calcium scandium hafnium arsenide (Ca$_3$ScHf$_2$As$_6$) (space group #12) by r2SCAN → avg. Bader charge (Ca) 1.42 e, avg. Bader charge (Sc) 1.68 e, avg. Bader charge (Hf) 1.89 e, avg. Bader charge (As) -1.62 e
Ni$_4$PtGa$_3$ intermetallic (space group #51) by r2SCAN → Drude plasma energy ħΩ_p 4.09 eV, root-mean-square Fermi velocity 3.75 ×10⁵ m/s, ρλ 11.9 ×10⁻¹⁶ Ω m², minimum plasma frequency 3.65 eV, highest plasma frequency ω$_p$ in any direction 4.72 eV, electrical resistivity times electron mean free path (ρ·λ) for transport along the best axis 9.18 ×10⁻¹⁶ Ω m²
Ag3VO4 (space group Pmn21) by r2SCAN → number of electrons in occupied 4d states per Ag atom 9.8, centroid of the occupied Ag 4d PDOS (E$_{VBM}$ = 0) -1.99 eV, number of electrons in occupied 3d states per V atom 3.0, centroid of the occupied V 3d PDOS (E$_{VBM}$ = 0) -3.97 eV, number of electrons in occupied 2p states per O atom 4.9, centroid of the occupied O 2p PDOS (E$_{VBM}$ = 0) -3.46 eV
strontium platinum silicide (SrPt$_2$Si) (space group #180) by r2SCAN → wavelength at the reflectance minimum 620 nm, reflectance at the local minimum of the reflection spectrum 38 %
BaLi$_2$GeSe$_2$S$_2$ (space group #5) by r2SCAN → zz component of the Se electric-field-gradient tensor in its principal axis system 32.5 ×10²¹ V/m², asymmetry parameter η of the Se EFG tensor 0.07, zz component of the S electric-field-gradient tensor in its principal axis system 14.2 ×10²¹ V/m², asymmetry parameter η of the S EFG tensor 0.04, magnitude of the S quadrupole coupling constant 23.9 MHz, highest pure quadrupole resonance frequency of sulfur 11.9 MHz
Y2CuAuAl6 (space group P4mm) by r2SCAN → stiffness coefficient c$_{11}$ 148 GPa, stiffness coefficient c$_{12}$ 53.8 GPa, stiffness coefficient c$_{13}$ 82.3 GPa, stiffness coefficient c$_{33}$ 132 GPa, stiffness coefficient c$_{44}$ 60.4 GPa, stiffness coefficient c$_{66}$ 63.6 GPa
LaCoRuGa2 (space group I-4m2) by r2SCAN → wavelength at the reflectance minimum 400 nm, reflectance at the local minimum of the reflection spectrum 43 %
chromium rhodium carbide (Cr$_2$RhC) (space group #160) by r2SCAN → ε′(633 nm) -11, ε″(633 nm) 34
La$_2$Mg$_4$CoRh intermetallic (space group #38) by r2SCAN → nearest-neighbour Mg–Rh distance 2.76 Å, nearest-neighbour Mg–Co distance 2.77 Å, nearest-neighbour La–Co distance 2.96 Å, nearest-neighbour La–Rh distance 2.99 Å
francium sodium copper phosphide (FrNa$_2$Cu$_3$P$_2$) (space group #166) by r2SCAN → energy above the convex hull 0.0 meV atom⁻¹, volumetric mass density 4.58 g/cm^3, formation energy with SOC -0.382 eV per atom
HgVBr₂ (space group #13) by r2SCAN+U+rVV10 → total magnetic moment per atom 0.00 μB/atom
calcium lanthanum indium telluride (CaLa$_2$In$_3$Te$_6$) (space group #12) by r2SCAN+rVV10 → density of states at the Fermi level with spin-orbit coupling 0.39 per eV per atom
Y$_3$MgRh$_8$ intermetallic (space group #160) by r2SCAN → number of electrons in occupied 4d states per Y atom 2.0, Y 4d-band center vs. E$_F$ (occupied states) -2.56 eV, number of electrons in occupied 4d states per Rh atom 8.3, Rh 4d-band center vs. E$_F$ (occupied states) -2.55 eV
Sc$_2$TiGa$_9$ intermetallic (space group #123) by r2SCAN → shear modulus 35.1 GPa, Young's modulus (Y) 93.0 GPa, Poisson's ratio 0.33, volumetric mass density 6.46 g/cm^3, bulk modulus −V(∂P/∂V) 88.7 GPa, A^U 0.36
Mn2Ir5ZnB2 (space group P4/mbm) by r2SCAN → total magnetic moment per atom 0.00 μB/atom
Ca$_2$Au$_3$In intermetallic (space group #69) by r2SCAN → colour parameter L* 79, CIELAB red-green coordinate a* 0.00, b* -6, metric chroma C*$_{ab}$ 6